Calculated properties

crystal	symmetry	system	theory	remark	result	experimental value
orthorhombic InGaAlP3 (indium gallium aluminum phosphide)	Imm2	-	LDA	-	formation energy -0.41 eV per atom	-
rhombohedral Sb6O8S	R-3	-	LDA	-	mean electron effective mass 0.77 electron masses	-
HfNiCuIn	F-43m	-1% biaxial strain in the (001) plane	PET-OMat-S (machine-learned potential)	-	lowest optical phonon at the zone centre (negative if imaginary) 126.7 cm⁻¹	-
tetragonal ordered InAs0.5P0.5	P4/mmm	-	WC	-	density of states within about 0.4 eV of the Fermi level 0.506 states/eV per atom	-
orthorhombic AlIn3As2Sb2	Cmm2	+1% uniaxial strain along [010], other dimensions held	GGA-PBEsol	without LO-TO splitting	highest zone-center phonon frequency 304 cm⁻¹	-
monoclinic CaSiGeO5	C2/c	-	rigid-ion Morse (force field)	-	transverse speed of sound in a polycrystal 4.237 km/s; elastic Debye temperature 630.8 K	-
orthorhombic Ca-Pd-Pt-Ag compound CaPd2Pt2Ag	Imm2	-	SevenNet-0 (machine-learned potential)	-	lowest optical phonon at the zone centre (negative if imaginary) 36.97 cm⁻¹	-
Ir6Zn3ZrAl2	Immm	+0.75% biaxial strain in the (100) plane	r²SCAN	-	lowest optical phonon at the zone centre (negative if imaginary) 87.85 cm⁻¹	-
trigonal Cu-In compound Cu2In3	P-3m1	-	HSE	-	volume 19.7 Å³ per atom	-
Zn5STe4	Imm2	-	GGA-PBEsol	-	lowest optical phonon at the zone centre (negative if imaginary) 43.41 cm⁻¹	-
TiPtCu2	Cmcm	-	SevenNet-0 (machine-learned potential)	-	bulk modulus 134 GPa	-
tetragonal Cs4TlCl5 (cesium thallium chloride)	I4	+1.2% uniaxial strain along [100]	r²SCAN	-	lattice constant c 6.950 Å; density 3.675 g/cm³; mean distance to the nearest neighbour 3.296 Å; shortest distance from Tl to its first shell of neighbours 2.985 Å; longest distance from Tl to its first shell of neighbours 3.309 Å; mean transverse strain -0.338 %	-
tetragonal Cu2MnI4 (copper manganese iodide)	I-42m	-	HSE	-	calculated band gap 3.24 eV	-
tetragonal Ti-Ta-Cu compound Ti4TaCu3	P4/mmm	-	GGA-PBEsol	-	volume 14.7 Å³ per atom	-
GaInNAs	Pmn21	-	PET-OMAD-S (machine-learned potential)	-	bulk modulus 90 GPa	-
WNi2	P6/mmm	-	r²SCAN	-	volume 12.1 Å³ per atom	-
tetragonal Sr4Sb2O	I4mm	+1.2% biaxial strain in the (001) plane	TM	-	calculated smallest direct gap 1.148 eV	-
B3 aluminum arsenide	-	-	PBE0@PBE	-	calculated band gap 2.73 eV	band gap 2.15 eV (zinc blende, 300 K, indirect)
tetragonal Y-Fe-Ru-Ni compound Y4FeRuNi2	I4/mmm	-0.75% biaxial strain in the (110) plane	GGA-PBEsol	-	volume 18.2 Å³ per atom	-
monoclinic SnLi2GeSe3S	Cm	-1.6% biaxial strain in the (100) plane	GLLB-SC	-	calculated band gap 2.53 eV	-
RbScZnBrCl5	P1	-	HSE06+BSE	-	binding energy of the lowest direct exciton 1.444 eV; energy of the lowest bright exciton 3.510 eV; refractive index at 589 nm with excitons 1.906	-
trigonal RbCsTeF6	P3	+0.5% biaxial strain in the (0001) plane	LDA	-	energy relative to the unstrained cell 0.135 meV/atom; mean in-plane stress, positive in tension 0.253 GPa	-
Sn2GeSi	R3m	+3% biaxial strain in the (0001) plane	PET-OMAD-S (machine-learned potential)	-	energy relative to the unstrained cell 16.71 meV/atom; mean in-plane stress, positive in tension 3.042 GPa	-
tetragonal ordered Cd0.5Hg0.5S	I-42d	+0.5% biaxial strain in the (100) plane	r2SCAN-L	-	volume 26.2 Å³ per atom	-